| Compound | Space group | Case | Functional | Remark | Substitution energy [eV] |
|---|---|---|---|---|---|
| ordered InP0.125As0.375Sb0.5 | Pmm2 | Mg_In center (site 8 of 8), 1 out of 16 | DFT-PBEsol | doubtful | 0.02 |